First-principles data

Crystal; Space group; Theory; Nearest neighbours (Zr–Nb) [Å]; Nearest neighbours (Zr–Ti) [Å]
NbTiZr2; Fm-3m, No. 225; DFT (r2SCAN); 3.00; 3.00